Computed values

According to HSE06, KN3 in R-3m has a calculated band gap Eg of 5.48 eV.
At the r²SCAN level, Li₂TlN in Fm3̄m shows a magnetic moment of 0.00 Bohr magnetons per atom.